Relaxed structures from a DFT study of the etch step *OH + *OH → *O + H2O(g) (H2O forming from OH and a neighbouring OH; once the site has reacted with 2 HCl) on bare β-Ga2O3(010)

They can include metastable forms, forms that only their symmetry keeps from distorting, and reference structures, such as a clean host or a free molecule. Many lattices were held, and may come from another functional. Learned potentials proposed many of the starting structures, and made any amorphous part.

A slab (2 Cl, 48 Ga and 71 O atoms), relaxed in r2SCAN+rVV10 with the first 40 atoms held:
121
Lattice="11.595 0 0 -2.9132 11.8541 0 0 0 22.5" pbc="T T F"
O 1.456 0.069 6.014
O 7.253 0.069 6.014
O 1.499 3.641 6.036
O 7.296 3.641 6.036
O 4.134 3.983 6
O 9.931 3.983 6
O -1.263 7.878 6
O 4.535 7.878 6
O 1.372 8.219 6.035
O 7.17 8.219 6.035
O 1.416 11.791 6.014
O 7.213 11.791 6.014
Ga 1.415 1.8 6.404
Ga 7.213 1.8 6.404
Ga -0.049 4.481 6.366
Ga 5.748 4.481 6.366
Ga 2.92 7.38 6.366
Ga 8.718 7.38 6.366
Ga 1.456 10.06 6.404
Ga 7.253 10.06 6.404
Ga 4.34 0.983 7.488
Ga 10.137 0.983 7.488
Ga 3.006 4.064 7.471
Ga 8.803 4.064 7.471
Ga -0.135 7.796 7.471
Ga 5.663 7.796 7.471
Ga -1.469 10.877 7.488
Ga 4.329 10.877 7.488
O 0.099 5.854 7.574
O 5.896 5.854 7.574
O 2.772 6.006 7.574
O 8.57 6.006 7.574
O 0.068 2.008 7.723
O 5.866 2.008 7.723
O 2.818 2.07 7.684
O 8.616 2.07 7.684
O 0.053 9.79 7.684
O 5.85 9.79 7.684
O 2.803 9.852 7.723
O 8.6 9.852 7.723
O 1.488 0.001 9.108
O 4.287 0.044 9.134
O 7.276 0.03 9.063
O 10.093 0.006 9.1
O 4.185 4.086 9.118
O 9.976 4.062 9.059
O -1.319 7.761 9.053
O 4.506 7.776 9.082
O 1.294 7.965 9.088
O 7.132 7.97 9.139
Ga 1.341 1.915 9.219
O 1.589 3.885 9.153
O 7.339 3.889 9.164
Ga 0.014 4.892 9.19
Ga 5.795 4.966 9.238
Ga 8.666 6.906 9.208
Ga 2.866 6.955 9.183
Ga 1.515 9.974 9.214
Ga 7.085 1.927 9.27
Ga 7.361 9.957 9.27
Ga -0.13 7.781 10.53
Ga 4.336 10.817 10.522
Ga 10.084 0.986 10.635
Ga 8.82 3.983 10.572
Ga 5.723 7.887 10.566
O 0.087 9.772 10.613
O 5.895 9.799 10.594
Ga -1.437 10.847 10.648
Ga 4.299 1.038 10.706
O 0.076 1.946 10.671
O 8.544 2.042 10.698
O 2.737 2.09 10.728
Ga 3.03 4.06 10.661
O 0.081 5.869 10.722
O 8.594 5.879 10.718
O 2.893 5.989 10.729
O 2.744 9.9 10.68
O 5.923 1.878 10.783
O 5.812 5.976 10.792
O 8.54 10 10.78
O -1.379 7.846 12.023
O 1.347 7.986 12.035
O 10.074 3.904 12.108
O 1.57 0.017 12.193
Ga 1.239 1.91 12.171
O 7.269 3.793 12.222
O 4.191 4.011 12.236
O 7.242 8.042 12.174
O 4.431 8.226 12.223
Ga 1.448 9.911 12.176
O 4.475 11.69 12.157
O 1.271 11.804 12.181
O 10.084 0.072 12.275
O 1.6 3.865 12.298
Ga 8.706 6.848 12.32
Ga 2.943 7.056 12.255
Ga 7.062 1.797 12.388
Ga 0.021 4.931 12.356
Ga 5.787 4.93 12.383
Ga 7.606 10.018 12.498
Ga 4.399 10.156 13.211
Ga 8.722 4.084 13.444
Ga -0.066 7.715 13.374
Ga 10.255 1.438 13.508
Ga 5.883 7.746 13.48
Ga 2.969 4.447 13.639
O 0.1 9.532 13.624
Ga -1.243 10.799 13.727
O 0.321 1.926 13.786
O 8.685 2.251 13.837
O 8.637 5.828 13.813
O -0.017 5.993 13.818
O 5.769 6.022 13.83
O 2.858 6.221 13.806
O 2.681 10.268 13.774
Ga 4.939 0.226 13.863
O 5.955 1.662 13.854
O 5.982 9.578 13.881
O 8.74 10.083 13.932
Cl 3.035 0.172 15.176
Cl 3.076 3.381 15.454

A slab (2 Cl, 48 Ga and 71 O atoms), relaxed in r2SCAN+rVV10 with the first 40 atoms held:
121
Lattice="11.595 0 0 -2.9132 11.8541 0 0 0 22.5" pbc="T T F"
O 1.456 0.069 6.014
O 7.253 0.069 6.014
O 1.499 3.641 6.036
O 7.296 3.641 6.036
O 4.134 3.983 6
O 9.931 3.983 6
O -1.263 7.878 6
O 4.535 7.878 6
O 1.372 8.219 6.035
O 7.17 8.219 6.035
O 1.416 11.791 6.014
O 7.213 11.791 6.014
Ga 1.415 1.8 6.404
Ga 7.213 1.8 6.404
Ga -0.049 4.481 6.366
Ga 5.748 4.481 6.366
Ga 2.92 7.38 6.366
Ga 8.718 7.38 6.366
Ga 1.456 10.06 6.404
Ga 7.253 10.06 6.404
Ga 4.34 0.983 7.488
Ga 10.137 0.983 7.488
Ga 3.006 4.064 7.471
Ga 8.803 4.064 7.471
Ga -0.135 7.796 7.471
Ga 5.663 7.796 7.471
Ga -1.469 10.877 7.488
Ga 4.329 10.877 7.488
O 0.099 5.854 7.574
O 5.896 5.854 7.574
O 2.772 6.006 7.574
O 8.57 6.006 7.574
O 0.068 2.008 7.723
O 5.866 2.008 7.723
O 2.818 2.07 7.684
O 8.616 2.07 7.684
O 0.053 9.79 7.684
O 5.85 9.79 7.684
O 2.803 9.852 7.723
O 8.6 9.852 7.723
O 4.236 4.078 9.034
O 9.998 4.082 9.049
O 4.286 0.033 9.129
O 10.09 0.019 9.115
O 1.578 3.891 9.142
O 7.373 3.883 9.113
O -1.309 7.76 9.056
O 4.475 7.767 9.056
O 1.313 7.97 9.142
O 7.108 7.975 9.121
O 4.354 11.841 9.12
O -1.433 11.853 9.115
Ga 0.016 4.928 9.208
Ga 5.851 4.946 9.201
Ga 2.86 6.918 9.202
Ga 8.656 6.931 9.196
Ga 1.552 9.978 9.244
Ga 1.314 1.902 9.254
Ga 7.094 1.893 9.265
Ga 7.346 9.971 9.267
Ga 3.089 3.982 10.492
Ga 8.814 4.005 10.533
Ga -0.14 7.821 10.543
Ga 5.68 7.87 10.533
O 5.907 9.798 10.625
Ga 10.018 0.984 10.671
Ga 4.277 1.051 10.681
O 0.02 1.942 10.698
O 2.738 2.116 10.657
O 8.524 2.078 10.656
O 2.824 5.882 10.74
O 5.796 5.939 10.732
O 8.605 5.909 10.702
O 0.099 9.784 10.651
O 2.758 9.936 10.741
Ga 4.364 10.831 10.662
Ga -1.439 10.851 10.653
O 5.886 1.93 10.751
O 0.105 5.901 10.756
O 8.55 9.975 10.76
O -1.369 7.866 12.046
O 4.434 7.978 12.039
O 7.237 3.88 12.132
O 10.043 3.963 12.064
O 1.386 8.035 12.14
O 7.216 8.004 12.145
O 1.527 0.057 12.199
O 4.165 3.956 12.176
Ga 2.913 7.012 12.245
Ga 1.539 9.962 12.247
O 1.243 11.828 12.173
O 4.449 11.852 12.229
O 10.028 0.019 12.275
Ga 5.76 4.971 12.339
Ga 8.692 6.871 12.313
Ga 0.865 1.828 12.355
Ga 6.991 1.923 12.383
Ga -0.079 4.996 12.396
Ga 7.528 9.968 12.434
O 1.386 3.713 12.54
Ga 2.852 4.467 13.33
Ga 8.692 4.112 13.384
Ga 5.761 7.743 13.373
Ga -0.082 7.796 13.408
O 8.536 2.313 13.677
O 5.895 9.541 13.715
O 0.119 9.618 13.689
Ga -1.31 10.804 13.705
Ga 4.552 10.766 13.74
Ga 9.921 1.112 13.803
O 5.769 1.878 13.793
O 8.665 5.843 13.805
O 5.731 6.016 13.813
O 0.022 6.066 13.85
O 2.851 6.134 13.848
Ga 4.839 0.383 13.851
O 8.706 10.014 13.865
O 2.735 10.505 13.92
O -0.007 1.741 13.959
Cl 2.878 0.478 15.073
Cl 8.651 0.013 15.423

A slab (2 Cl, 48 Ga and 71 O atoms), relaxed in r2SCAN+rVV10 with the first 40 atoms held:
121
Lattice="11.595 0 0 -2.9132 11.8541 0 0 0 22.5" pbc="T T F"
O 1.456 0.069 6.014
O 7.253 0.069 6.014
O 1.499 3.641 6.036
O 7.296 3.641 6.036
O 4.134 3.983 6
O 9.931 3.983 6
O -1.263 7.878 6
O 4.535 7.878 6
O 1.372 8.219 6.035
O 7.17 8.219 6.035
O 1.416 11.791 6.014
O 7.213 11.791 6.014
Ga 1.415 1.8 6.404
Ga 7.213 1.8 6.404
Ga -0.049 4.481 6.366
Ga 5.748 4.481 6.366
Ga 2.92 7.38 6.366
Ga 8.718 7.38 6.366
Ga 1.456 10.06 6.404
Ga 7.253 10.06 6.404
Ga 4.34 0.983 7.488
Ga 10.137 0.983 7.488
Ga 3.006 4.064 7.471
Ga 8.803 4.064 7.471
Ga -0.135 7.796 7.471
Ga 5.663 7.796 7.471
Ga -1.469 10.877 7.488
Ga 4.329 10.877 7.488
O 0.099 5.854 7.574
O 5.896 5.854 7.574
O 2.772 6.006 7.574
O 8.57 6.006 7.574
O 0.068 2.008 7.723
O 5.866 2.008 7.723
O 2.818 2.07 7.684
O 8.616 2.07 7.684
O 0.053 9.79 7.684
O 5.85 9.79 7.684
O 2.803 9.852 7.723
O 8.6 9.852 7.723
O 4.297 0.031 9.131
O 10.084 0.011 9.111
O 7.385 3.883 9.105
O 4.197 4.057 9.054
O 10.001 4.087 9.052
O -1.315 7.794 9.051
O 4.47 7.784 9.059
O 7.088 7.979 9.108
O 4.374 11.833 9.124
O -1.422 11.853 9.095
Ga 1.325 1.908 9.24
Ga 7.12 1.895 9.242
O 1.564 3.882 9.153
Ga 0.019 4.939 9.218
Ga 5.823 4.904 9.188
Ga 2.862 6.917 9.215
Ga 8.647 6.956 9.184
O 1.321 7.989 9.162
Ga 7.331 9.958 9.243
Ga 1.573 9.976 9.264
Ga 8.829 4.058 10.547
Ga -0.155 7.84 10.537
Ga 5.662 7.818 10.548
Ga 3.044 3.986 10.562
Ga -1.445 10.82 10.593
Ga 10.059 0.984 10.664
Ga 4.312 1.079 10.66
O 0.063 1.897 10.692
O 5.94 1.917 10.735
O 2.731 2.068 10.67
O 8.556 2.08 10.666
O 2.807 5.882 10.729
O 5.83 5.907 10.704
O 0.121 5.952 10.749
O 8.668 5.97 10.703
O 0.122 9.784 10.687
O 5.915 9.789 10.678
O 8.543 9.943 10.725
Ga 4.374 10.848 10.683
O 2.754 9.988 10.787
O 10.128 4.012 12.028
O 4.408 7.87 12.044
O 4.249 3.909 12.1
O 7.37 3.944 12.076
O -1.337 7.95 12.094
O 7.167 7.961 12.107
O 4.15 0.039 12.205
O 7.374 0.006 12.249
O -1.386 11.805 12.193
O 10.03 0.014 12.257
Ga 1.023 1.82 12.299
Ga 7.206 1.978 12.283
Ga 5.799 4.93 12.314
Ga 2.917 6.843 12.336
Ga 8.713 6.921 12.323
O 1.494 8.071 12.296
Ga 7.346 9.935 12.32
Ga 1.572 10.005 12.324
O 1.517 3.718 12.357
Ga 0.065 4.969 12.371
Ga 8.811 4.173 13.375
Ga 5.733 7.687 13.374
Ga -0.011 7.764 13.432
Ga -1.498 10.459 13.444
Ga 3.024 4.097 13.496
O 8.694 2.364 13.644
Ga 5.031 0.631 13.689
O 6.035 2.049 13.728
O 5.795 9.502 13.691
Ga 10.045 1.138 13.766
O 2.888 5.841 13.837
O 8.724 5.897 13.813
O 0.052 6.033 13.839
O 5.797 5.96 13.804
O 0.089 9.638 13.78
O 8.505 9.859 13.792
Ga 4.558 10.818 13.797
O 0.125 1.726 13.895
O 2.713 10.697 13.997
Cl 3.13 2.189 14.706
Cl 8.761 0.033 15.397
